DFT results

Compound	Space group	Case	Method	Remark	Formation energy E_f [eV]
Hf₅Ga₂N₃	R-3m, no. 166	neutral gallium on the nitrogen site (site 1 of 2), relative to the pure elements, supercell of 40 atoms	r²SCAN	-	6.57
Ba4Zn3Ge	Pmm2	neutral Zn vacancy (site 1 of 3), 32-atom cell, from the pure elements	r²SCAN	-	0.81
Zn₆S₅Se	P1, no. 1	neutral sulfur interstitial, relative to the pure elements, supercell of 36 atoms	r²SCAN	-	2.29
ZrTi₄NbN₆	P2/m, no. 10	neutral titanium vacancy (site 2 of 2), relative to the pure elements, supercell of 24 atoms	PET-OMat-S (machine-learned potential)	-	2.75
CrPt₄PdP	P4/mmm, no. 123	neutral phosphorus interstitial, relative to the pure elements, supercell of 28 atoms	r²SCAN	doubtful: this method may have relaxed the cell to another structure than the given one	1.99
Ca₃CoRhO₆	R-3c, no. 167	neutral cobalt vacancy, relative to the pure elements, supercell of 44 atoms	PBEsol	doubtful: the run may have ended in a false, metastable or unconverged electronic or spin state	1.25
In₂SeS	P-3m1, no. 164	neutral indium vacancy (next to 1 In and 3 Se), relative to the pure elements, supercell of 32 atoms	PET-OMat-S+D3(BJ) (machine-learned potential)	-	2.68
BaCaLa₂Rh	P4/mmm, no. 123	neutral barium vacancy, relative to the pure elements, supercell of 30 atoms	SevenNet-l3i5 (machine-learned potential)	-	0.34
CaCuAs	P31m, no. 157	neutral arsenic vacancy (next to 6 Ca and 3 Cu), relative to the pure elements, supercell of 27 atoms	HSE06	doubtful: it includes the strain energy of another functional's geometry	3.91
Na₂PbMnBr₆	R3, no. 146	neutral lead on the bromine site (site 2 of 2), relative to the pure elements, supercell of 30 atoms	HSE06	doubtful: it includes the strain energy of another functional's geometry	4.32
AuSn₃Te₄	R3m, no. 160	neutral tellurium on the gold site, relative to the pure elements, supercell of 32 atoms	r²SCAN+SOC	doubtful: it includes the strain energy of another functional's geometry	0.60
Bi₄Sb₂SeTe₈	-	neutral selenium on the antimony site in a sheet, relative to the pure elements, supercell of 30 atoms	HSE06	doubtful: it includes the strain energy of another functional's geometry	1.43
YScRhPt	P4mm, no. 99	neutral platinum vacancy, relative to the pure elements, supercell of 32 atoms	r²SCAN+SOC	-	2.05
HfPtAl	P-62c, no. 190	neutral platinum vacancy (10-fold site), relative to the pure elements, supercell of 36 atoms	r²SCAN	-	4.34
TiMoSe₄	Cm, no. 8	neutral selenium on the molybdenum site, relative to the pure elements, supercell of 36 atoms	rVV10	-	2.53
Ba₂Mg₂Ga	C2/c, no. 15	neutral gallium interstitial, relative to the pure elements, supercell of 40 atoms	SevenNet-l3i5 (machine-learned potential)	doubtful: it relaxed to a cell whose proportions differ from the given one's by over 8%	-0.03
Tl₂SeBr₆	I4/m, no. 87	neutral thallium vacancy, relative to the pure elements, supercell of 36 atoms	WC	doubtful: it includes the strain energy of another functional's geometry	2.91
VGe₂	I4/mmm, no. 139	neutral vanadium vacancy, 27-atom simulation cell, V-rich chemical potentials	PBEsol	-	3.02
Y2PTe	R-3m	neutral Y interstitial, 28-atom cell, from the pure elements	LDA	doubtful: it includes the strain energy of another functional's geometry	3.48
ZrCuAl₂	P4/mmm, no. 123	neutral zirconium on the copper site, relative to the pure elements, supercell of 32 atoms	r²SCAN+SOC	doubtful: it includes the strain energy of another functional's geometry	0.72
ZrTi3Fe4	P4/mmm	neutral Ti vacancy (site 3 of 3), 32-atom cell, from the pure elements	r²SCAN	-	4.57
CuGaSn₂O₆	R3, no. 146	neutral gallium on the copper site, relative to the pure elements, supercell of 40 atoms	r²SCAN	-	-0.93
Hf3Zr2S8Te2	P-3m1	neutral S-on-Te antisite, 45-atom cell, from the pure elements	r²SCAN	doubtful: it includes the strain energy of another functional's geometry	-1.30
Sc₄CSe₃	Cmmm, no. 65	neutral selenium interstitial, relative to the pure elements, supercell of 32 atoms	SevenNet-l3i5 (machine-learned potential)	-	1.54
MnN₄H₈Cl₂	C2/m, no. 12	neutral chlorine vacancy, relative to the pure elements, supercell of 45 atoms	HSE06	-	4.33
V₃Pd₂	I4/mmm, no. 139	neutral vanadium vacancy (8-fold site), 25-atom simulation cell, V-rich chemical potentials	TM	doubtful: it includes the strain energy of another functional's geometry	2.92
La₄Ni₃Sb₈	Fmm2, no. 42	neutral nickel vacancy (site 1 of 2), relative to the pure elements, supercell of 30 atoms	r²SCAN+rVV10	-	0.34
In₂Ga₃Sb₅	I-4m2, no. 119	neutral gallium vacancy (site 2 of 2), relative to the pure elements, supercell of 30 atoms	LDA	doubtful: it includes the strain energy of another functional's geometry	2.55
LaPtAlSi₂	I4mm, no. 107	neutral lanthanum vacancy, relative to the pure elements, supercell of 45 atoms	PBEsol	-	4.05
MgAgSe2O6	C2/m	neutral O interstitial, 30-atom cell, from the pure elements	LDA	-	-0.33
Mn₆GeSi	P4/mmm, no. 123	neutral germanium on the manganese site (next to 8 Mn and 4 Si), relative to the pure elements, supercell of 32 atoms	PET-OMat-S (machine-learned potential)	-	0.58
Hf₄NiSi	P4/mcc, no. 124	neutral silicon on the nickel site, relative to the pure elements, supercell of 24 atoms	r²SCAN	-	-1.30